crystal  symmetry  functional  net magnetization [μB per atom]
NaNiO2  P21/c  WC  0.25